Computed values

At the DFT-r2SCAN level, CuMnBaAs2 (I-4m2, tetragonal) shows an imaginary part of the interband dielectric function at 3 eV of 8.9 and an imaginary part of the interband dielectric function at 5 eV of 7.7.
According to DFT-r2SCAN, ScZr2Zn (Cm) has an imaginary part of the interband dielectric function at 0.5 eV of 65, an imaginary part of the interband dielectric function at 0.75 eV of 51, an imaginary part of the interband dielectric function at 1 eV of 46, an imaginary part of the interband dielectric function at 1.25 eV of 36, an imaginary part of the interband dielectric function at 1.5 eV of 30 and an imaginary part of the interband dielectric function at 2 eV of 22.
According to r²SCAN+rVV10, Ba2PdPtBi4 (Amm2) has an imaginary part of the interband dielectric function at 3 eV of 10 and an imaginary part of the interband dielectric function at 5 eV of 7.7.
According to DFT-r2SCAN, AlMnNi2 (P4/mmm, tetragonal) has an imaginary part of the interband dielectric function at 3 eV of 12 and an imaginary part of the interband dielectric function at 5 eV of 8.4.
At the DFT-r2SCAN level, Li2Nd2Si3 (Cmcm) shows an imaginary part of the interband dielectric function at 3 eV of 14 and an imaginary part of the interband dielectric function at 5 eV of 9.1.
At the r²SCAN+rVV10 level, CaBi4 (C2/c) shows an imaginary part of the interband dielectric function at 3 eV of 15 and an imaginary part of the interband dielectric function at 5 eV of 5.0.
At the DFT-r2SCAN level, Li2ZrP2 (P-3m1) shows an imaginary part of the interband dielectric function at 0.5 eV of 0.00, an imaginary part of the interband dielectric function at 0.75 eV of 0.83, an imaginary part of the interband dielectric function at 1 eV of 7.0, an imaginary part of the interband dielectric function at 1.25 eV of 14, an imaginary part of the interband dielectric function at 1.5 eV of 19 and an imaginary part of the interband dielectric function at 2 eV of 18.
At the DFT-r2SCAN level, CaCoRhB2 (I-4m2) shows an imaginary part of the interband dielectric function at 0.5 eV of 61, an imaginary part of the interband dielectric function at 0.75 eV of 35, an imaginary part of the interband dielectric function at 1 eV of 28, an imaginary part of the interband dielectric function at 1.25 eV of 17, an imaginary part of the interband dielectric function at 1.5 eV of 14 and an imaginary part of the interband dielectric function at 2 eV of 13.
According to DFT-r2SCAN, Zr5AlSb2 (I4/mcm) has an imaginary part of the interband dielectric function at 0.5 eV of 72, an imaginary part of the interband dielectric function at 0.75 eV of 49, an imaginary part of the interband dielectric function at 1 eV of 32, an imaginary part of the interband dielectric function at 1.25 eV of 26, an imaginary part of the interband dielectric function at 1.5 eV of 22 and an imaginary part of the interband dielectric function at 2 eV of 15.
According to r²SCAN+rVV10, Y4As2PTe (P2/m, monoclinic) has an imaginary part of the interband dielectric function at 3 eV of 9.6 and an imaginary part of the interband dielectric function at 5 eV of 9.6.
At the DFT-r2SCAN level, Ba3PtIn3Sn2 (P-62m) shows an imaginary part of the interband dielectric function at 0.5 eV of 21, an imaginary part of the interband dielectric function at 0.75 eV of 34, an imaginary part of the interband dielectric function at 1 eV of 32, an imaginary part of the interband dielectric function at 1.25 eV of 29, an imaginary part of the interband dielectric function at 1.5 eV of 28 and an imaginary part of the interband dielectric function at 2 eV of 18.
At the DFT-r2SCAN level, IrCaSi (P4/nmm, tetragonal) shows an imaginary part of the interband dielectric function at 3 eV of 7.7 and an imaginary part of the interband dielectric function at 5 eV of 6.6.
At the DFT-r2SCAN level, BaPd6In4 (P-6m2) shows an imaginary part of the interband dielectric function at 3 eV of 9.1 and an imaginary part of the interband dielectric function at 5 eV of 5.0.
At the DFT-r2SCAN level, Cu2Pd6Mg (P-3m1, trigonal) shows an imaginary part of the interband dielectric function at 3 eV of 10 and an imaginary part of the interband dielectric function at 5 eV of 6.1.
According to DFT-r2SCAN, Al12Ni7La2 (P-6, hexagonal) has an imaginary part of the interband dielectric function at 3 eV of 17 and an imaginary part of the interband dielectric function at 5 eV of 10.
According to DFT-r2SCAN, NbTa2Sc3C6 (C2/m, monoclinic) has an imaginary part of the interband dielectric function at 0.5 eV of 26, an imaginary part of the interband dielectric function at 0.75 eV of 32, an imaginary part of the interband dielectric function at 1 eV of 27, an imaginary part of the interband dielectric function at 1.25 eV of 22, an imaginary part of the interband dielectric function at 1.5 eV of 19 and an imaginary part of the interband dielectric function at 2 eV of 15.